First-principles data

rhombohedral CrRh₃O₆ (R3, rhombohedral), temperature: 300, mass of: Cr, mass: 69.7 by Boltzmann equation in r²SCAN, with Cr's mass set to 69.7 (remark: without scattering by spins) → κ_l,b (300 K, BTE, r2SCAN, mass substitution on one element) 54.95 W m-1 K-1, c-axis lattice thermal conductivity at 300 K from the Boltzmann transport equation in r2SCAN with the atomic mass of one element altered 58.84 W m-1 K-1
triclinic Na₃V₅O₁₄ (P1̄, triclinic) by hybrid DFT (HSE06) → calculated smallest direct gap 3.70 eV
pyrochlore La2Hf2O7 (Fd-3m) by DFT (r2SCAN) → net magnetization 0.00 μB per atom
tetragonal CdSbP (P4₁, tetragonal) by hybrid DFT (HSE06) → formation enthalpy -0.06 eV/atom
orthorhombic Ge₃Se₂S (Pnma, orthorhombic) by r²SCAN+rVV10 → bulk modulus 29 GPa
hcp elemental silver by DFT (r2SCAN) → lowest principal value of ρ_e-ph at 300 K from r2SCAN with any correction for spin-orbit interaction 1.94 μΩ-cm
monoclinic LaMoBO₆ (P2₁, monoclinic) by hybrid DFT (HSE06) → calculated bandgap 5.11 eV
triclinic Po₃Se₄ (P1̄, triclinic) by G0W0 from r²SCAN → G0W0 electron lifetime at 2 eV 14.1 fs, inelastic mean free path (IMFP) of 2 eV electrons from G₀W₀ 5.5 nm, inelastic mean free path (IMFP) of 5 eV electrons from G₀W₀ 3.2 nm, τ_h at 2 eV (G₀W₀) 7.9 fs, inelastic scattering length of holes at 2 eV in the G0W0 approximation 4.4 nm
CdP2 (C2221) by HSEsol → formation enthalpy -0.15 eV/atom
rhombohedral AlCr(BO₃)₂ (R3̄, rhombohedral), temperature: 300, mass of: Al, mass: 52.0 by Boltzmann equation in r²SCAN+U, with Al's mass set to 52 → mean relative phonon linewidth at 300 K (BTE, r2SCAN+U, one element's mass changed) 0.64 %, fraction of κ_L due to wave-like tunneling at 300 K from the r2SCAN+U Boltzmann transport equation with one element's atomic mass altered 0.85 %, relative contribution of four-phonon processes to the scattering of heat-carrying modes at 300 K, from the r²SCAN+U Boltzmann transport equation with the atomic mass of one element modified 2.2 %, phonon mean free path at 50% cumulative lattice thermal conductivity at 300 K (BTE, r2SCAN+U, one element's mass changed) 63.7 nm
orthorhombic Ti₄Ta₂O₁₃ (Ima2, orthorhombic) by r²SCANh → formation enthalpy -3.21 eV/atom
orthorhombic Cu₂Be₁₃Te₁₄ (P222₁, orthorhombic) by r²SCAN+rVV10 → bulk modulus 63 GPa
half-Heusler ScNiBi, temperature: 300, bands: hse06, carriers: holes, doping: 19 by AMSET without the carriers' screening of phonons (r²SCAN's bands fitted to HSE06's, with spin-orbit coupling) → AMSET hole drift mobility at T = 300 K 414 cm²/(V s), hole mobility μ_h at 300 K along the second-highest-mobility axis (AMSET) 414 cm²/(V s), relative contribution of polar optical phonons to hole scattering in the pure crystal at 300 K 93 %, inverse hole lifetime due to polar phonons in the impurity-free crystal at 300 K 9.3 per ps, AMSET carrier mobility at a p-type doping level of 10¹⁹ cm⁻³ and T = 300 K 231 cm²/(V s), AMSET electrical conductivity at 300 K for a hole concentration of 10¹⁹ cm⁻³ 376 S/cm
rhombohedral PbBi₂Te₂Se₂ (R3̄m, rhombohedral) by HSE06+D3 → net magnetization 0.00 μB per atom
monoclinic NbVO₄ (C2/m, monoclinic) by r²SCAN+U → cell volume per atom 12.8 Å^3/atom
tetragonal Ru₄RhPdAg₆Zn₃Ge₂Si (P4mm, tetragonal) by DFT (PBEsol) → density 10.44 g/cc, energy relative to competing phases 43 meV/atom, DOS(E_F) 0.38 per eV per atom